First-principles data

crystal  symmetry  case  method  surface energy per unit area [J m⁻²]
Sc3Rh2Hg3  P-62m  (30-31) surface  r2SCAN  1.28